Calculations on 6-atom tin cluster on the (111) surface of silicon, each top Si atom capped by one H (lowest form found, unreacted with the surface) with PBEsol (remark: the same calculation in r2SCAN+rVV10 missed its lab check; the intact adatom is only metastable; rests on an intact structure that is metastable against reacting with the surface; a cluster changed between flat and heaped in this method; the flat form isn't level) yield an energy to detach one atom as an isolated adatom of 2.72 eV.
Calculations on cleavage along a (110) plane decorated with H interstitials in GaAs (space group F-43m) (4.4 H per nm² or 1 per primitive cell of the plane, neutral cell, cut between atomic planes 2.00 Å apart, with Ga and As outermost on both sides) with r2SCAN (remark: the guests' form in the crystal is probably only metastable; on a k-mesh that may miss the band edges) yield a calculated band gap (at a rigid opening of 0.25 Å) of 0.00 eV, a calculated band gap (at a rigid opening of 0.45 Å) of 0.00 eV, a calculated band gap (at a rigid opening of 0.65 Å) of 0.00 eV, a calculated band gap (at a rigid opening of 0.9 Å) of 0.00 eV, a calculated band gap (at a rigid opening of 1.4 Å) of 0.00 eV and a calculated band gap (at a rigid opening of 2.2 Å) of 0.00 eV.
Calculations on the aqueous conversion of [Pb(SO4)2(H2O)3]²⁻ (roughly square pyramidal, singlet, ligand bound by 2 sulfuryl O) to [Pb(SO4)2]²⁻ (pyramidal, with the ion at the apex, singlet, ligand bound by 4 sulfuryl O) (balanced by liquid water; ligand, in any protonation state: sulfate) with ωB97M-V/SMD//B3LYP-D4 with no outer waters (remark: not checked against measurements) yield a standard Gibbs energy change at 25 °C of -15.3 kJ/mol.
With r2SCAN on r2SCAN+rVV10 geometries, we obtain for a C atom (bonded to H, 2 C and La; one of 15 alike) of intact adsorbed LaCp3 on clean Cu(111) surface (coverage 1.14 per nm²) (remark: at best metastable, as a reacted form is lower) a Bader charge of C (ground state) of -0.19 e, a Bader charge of C (with the core hole, counting its charge) of -1.28 e, an adsorbate's gain of Bader electrons with the core hole (which overstates the charge transfer) of 0.45 and a range of the initial-state C 1s shifts over the like atoms (highest less lowest) of 0.24 eV.
Calculations on an O atom (bonded to 3 Al at 1.79 to 1.92 Å; 2.7 Å from the defect's centre; 5.4 Å into the amorphous Al2O3 from the other interface) at an O vacancy with added F (charge +1; 5.1 Å into the amorphous Al2O3 from the interface) in a stack of a-Al2O3-coated a-In3GaZn2O8 with r2SCAN ΔSCF on HSE06 geometries (remark: atoms' shifts narrowly missed their lab check; one small model of the interface) yield a core-level O 1s binding-energy shift (relative to the same atom without the defect) of 0.82 eV.
With TASK, we obtain for a V_N–Cl complex near the Si(001)/Si2N2O interface (0.2 Å into the Si from interface 1) (remark: one site in one model; the same calculation in HSE06 missed its lab check) a transition level above valence band of Si (+2/+1) of 0.03 eV and a transition level above valence band of Si (+1/0) of 0.45 eV.
Calculations on vacancy-compensated Tb-doped Pca2₁ ZrO2, Tb on 12.5% of cation sites and vacancies on 3.12% of O sites (stress-free, one quasi-random Zr28Tb4O62 cell, single domain, axis 1 the long one and 3 along the polarization as counted from fluorite) with PBEsol (remark: not checked against measurements; a more distorted form of the stress-free polar phase is lower) yield an elastic constant C11 of 326 GPa, an elastic constant C22 of 349 GPa, an elastic constant C33 of 361 GPa, an elastic constant C23 of 131 GPa, an elastic constant C13 of 119 GPa and an elastic constant C12 of 140 GPa.
Calculations on CHOH on CH3-precovered Ru(0001) (5.9 CH3/nm²) (1.02 nm² cell) with optB88-vdW//rev-vdW-DF2 (remark: the same calculation in rev-vdW-DF2 missed its lab check on clean surfaces; an adsorbed state may be short-lived) yield a formation energy (against CH4(g), H2O(g) and H2(g)) of 1.44 eV and a change in adsorption energy from the clean surface (positive if weaker) of 0.28 eV.
With r2SCAN, we obtain for the recoil ejection of H from the surface of InP(100)-(2×2), ending in P dimers with one H each (kick along the outward normal to the H atom, which has 1 H-P bond to the surface and is outermost, 1.39 nm² cell at 0 K) a length of its H-P bond to the surface (before the kick) of 1.41 Å, a Bader charge of the kicked H (before the kick) of -0.42 e and a mean Bader charge of the P bonded to it (before the kick) of 0.05 e.
With binary-encounter-Bethe (BEB) theory on G0W0 levels//ωB97X-D3(BJ), we obtain for gaseous Al(NMe3) (name: (trimethylamine)aluminium) (remark: this method missed its lab check) a peak total electron-impact ionization cross section of 16.6 Å².
With r2SCAN, we obtain for the As_B-As_B associate in cubic BAs (in its lowest form at each charge) (remark: not checked against measurements) a lowest principal value of the elastic dipole (positive if it expands the crystal) (charge 0) of 19.1 eV, a middle principal value of the elastic dipole (positive if it expands the crystal) (charge 0) of 31.9 eV and a highest principal value of the elastic dipole (positive if it expands the crystal) (charge 0) of 39.8 eV.
Calculations on an O atom (bonded to 1 In and 3 Zn; 2.73 Å from the defect) at interstitial H (charge -1; as H on metal; nearest metals Zn at 1.9 Å, In at 1.9 Å, Zn at 1.9 Å, Zn at 3.2 Å and Zn at 3.2 Å) in amorphous InZnO_x (In/Zn = 1/2) with r2SCAN (remark: such values missed their lab check; a learned potential made the glass; usually not the lowest form at this charge; includes a lasting rearrangement of the glass) yield a quadrupole coupling C_Q of ¹⁷O of 3.90 MHz and a field-gradient asymmetry η of 0.46.